Task: estimate the r2SCAN result for a neutral vacant antimony site (site 3 of 3) in ordered AlAs<sub>0.25</sub>Sb<sub>0.75</sub> [I-42m, #121] (32-atom supercell).
Answer: mean outward relaxation of the nearest neighbours around the defect -0.245 Å and max. displacement of host atoms 0.882 Å

Task: estimate the r2SCAN result for a neutral Pt vacancy (next to 4 Mg and 8 Pt) in MgPt6Al [P4/mmm] (32-atom cell).
Answer: mean outward relaxation of the nearest neighbours around the defect -0.037 Å and max. displacement of host atoms 0.104 Å

Task: estimate the r2SCAN result for a neutral P vacancy (site 2 of 3) in Ga7P3As3Sb [Cm] (42-atom cell).
Answer: mean outward relaxation of the nearest neighbours around the defect -0.176 Å and max. displacement of host atoms 0.739 Å

Task: estimate the r2SCAN result for a neutral titanium-on-tantalum antisite defect in Pt<sub>2</sub>Co<sub>4</sub>TaTi [Pmm2, #25] (32-atom supercell) (remark: doubtful).
Answer: mean outward relaxation of the nearest neighbours around the defect -0.006 Å and max. displacement of host atoms 0.023 Å

Task: estimate the r2SCAN result for a neutral vacant zinc site (site 1 of 2) in AlZn<sub>3</sub>Zr<sub>4</sub> [P4/mmm, #123] (32-atom supercell).
Answer: mean outward relaxation of the nearest neighbours around the defect -0.041 Å and max. displacement of host atoms 0.068 Å

Task: estimate the r2SCAN result for a neutral silicon-on-carbon antisite defect (next to 1 Mo and 5 Ti) in Mo<sub>2</sub>Ti<sub>6</sub>SiC<sub>3</sub> [C2, #5] (24-atom supercell).
Answer: mean outward relaxation of the nearest neighbours around the defect 0.269 Å and max. displacement of host atoms 0.496 Å

Q: What does r2SCAN give for a neutral vacant selenium site in Sc<sub>6</sub>GeSe<sub>2</sub>S<sub>3</sub> [C2/m, #12] (36-atom supercell)?
A: The mean outward relaxation of the nearest neighbours around the defect is -0.002 Å and the max. displacement of host atoms is 0.054 Å.

Task: estimate the r2SCAN result for a neutral antimony-on-calcium antisite defect in InCa<sub>4</sub>Sb [P4/mmm, #123] (24-atom supercell).
Answer: mean outward relaxation of the nearest neighbours around the defect -0.123 Å and max. displacement of host atoms 0.639 Å

Task: estimate the r2SCAN result for a neutral vacant nickel site in ZnCu<sub>6</sub>Ni [P4/mmm, #123] (32-atom supercell).
Answer: mean outward relaxation of the nearest neighbours around the defect -0.015 Å and max. displacement of host atoms 0.016 Å

Q: What does r2SCAN give for a neutral vacant tellurium site (site 9 of 10) in Zn<sub>8</sub>CdMgTe<sub>10</sub> [P1, #1] (40-atom supercell)?
A: The mean outward relaxation of the nearest neighbours around the defect is -0.066 Å and the max. displacement of host atoms is 1.105 Å.

Q: What does r2SCAN give for a neutral S vacancy in CuSn2S4 [Fd-3m] (28-atom cell) (remark: doubtful: the result may have an error that comes from the set-up or the analysis)?
A: The mean outward relaxation of the nearest neighbours around the defect is 0.496 Å.

Q: What does r2SCAN give for a neutral vacant tin site in Sn<sub>3</sub>Sc<sub>10</sub>Sb<sub>3</sub> [P-62m, #189] (32-atom supercell)?
A: The mean outward relaxation of the nearest neighbours around the defect is -0.010 Å and the max. displacement of host atoms is 0.096 Å.

Q: What does HSE06 give for a neutral cadmium-on-mercury antisite defect (next to 3 S and 1 Se) in HgCdSSe [Cm, #8] (32-atom supercell)?
A: The mean outward relaxation of the nearest neighbours around the defect is -0.013 Å and the max. displacement of host atoms is 0.021 Å.

Q: What does r2SCAN give for the neutral point defect V(F) (site 2 of 2) in francium potassium cadmium fluoride (Fr2KCdF6) [#87] (30-atom simulation cell) (remark: doubtful: a label or description may not fit the structure that was computed)?
A: The mean outward relaxation of the nearest neighbours around the defect is 0.117 Å and the max. displacement of host atoms is 0.314 Å.

Q: What does r2SCAN give for a neutral titanium-on-iridium antisite defect (14-fold site) in Al<sub>2</sub>PdIr<sub>2</sub>FeTi<sub>2</sub> [P-4m2, #115] (32-atom supercell) (remark: doubtful)?
A: The mean outward relaxation of the nearest neighbours around the defect is 0.027 Å and the max. displacement of host atoms is 0.070 Å.

Q: What does r2SCAN give for a neutral vacant ruthenium site in Ru<sub>4</sub>Ca<sub>3</sub>Ge<sub>4</sub> [I-43m, #217] (44-atom supercell)?
A: The mean outward relaxation of the nearest neighbours around the defect is 0.064 Å and the max. displacement of host atoms is 0.122 Å.

Task: estimate the PBEsol result for a neutral vacant manganese site (4-fold site) in Mn<sub>3</sub>Y<sub>3</sub>S<sub>8</sub> [R-3m, #166] (28-atom supercell) (remark: not the ground state).
Answer: mean outward relaxation of the nearest neighbours around the defect 0.090 Å and max. displacement of host atoms 0.176 Å

Q: What does r2SCAN give for a neutral potassium-on-cesium antisite defect in RhK<sub>2</sub>CsO<sub>2</sub> [I4/mmm, #139] (30-atom supercell)?
A: The mean outward relaxation of the nearest neighbours around the defect is -0.008 Å and the max. displacement of host atoms is 0.034 Å.

Q: What does PBEsol give for a neutral chromium-on-tellurium antisite defect in Ni<sub>3</sub>CrTe<sub>4</sub> [P-43m, #215] (32-atom supercell)?
A: The mean outward relaxation of the nearest neighbours around the defect is -0.233 Å and the max. displacement of host atoms is 0.293 Å.

Task: estimate the r2SCAN result for a neutral niobium-on-zinc antisite defect in ZnRh<sub>9</sub>Nb<sub>2</sub> [P4/mmm, #123] (48-atom supercell).
Answer: mean outward relaxation of the nearest neighbours around the defect 0.007 Å and max. displacement of host atoms 0.052 Å

Q: What does r2SCAN give for a neutral germanium-on-iridium antisite defect in IrMgSrGe<sub>2</sub> [I-4m2, #119] (25-atom supercell)?
A: The mean outward relaxation of the nearest neighbours around the defect is 0.147 Å and the max. displacement of host atoms is 0.150 Å.

Task: estimate the r2SCAN result for a neutral vacant gallium site in GaInAsSb [Pmn2<sub>1</sub>, #31] (32-atom supercell).
Answer: mean outward relaxation of the nearest neighbours around the defect -0.212 Å and max. displacement of host atoms 0.471 Å

Q: What does r2SCAN give for a neutral Si vacancy (next to 2 Ge and 2 Sn) in Sn2SiGe3 [P1] (24-atom cell)?
A: The mean outward relaxation of the nearest neighbours around the defect is -0.328 Å and the max. displacement of host atoms is 0.440 Å.

Q: What does r2SCAN give for a neutral vacant rhodium site in InAuRh<sub>2</sub> [P4/mmm, #123] (32-atom supercell)?
A: The mean outward relaxation of the nearest neighbours around the defect is -0.088 Å and the max. displacement of host atoms is 0.097 Å.